Compound  Case  Method  Remark  Result
CH$_4$(ads) on Si-terminated WSi$_2$(112), tetragonal phase  -  optB88-vdW//rev-vdW-DF2  the same calculation in rev-vdW-DF2 missed its lab check  ΔE$_{ads}$ (negative for stable adsorption) -0.18 eV
gaseous GeClI3  name: chlorotriiodogermane  binary-encounter-Bethe (BEB) theory on Hartree-Fock orbitals with an ωB97M-V threshold  not checked against measurements  maximum total electron-impact ionization cross section 20.7 Å²; electron energy at the peak of the ionisation cross section 58 eV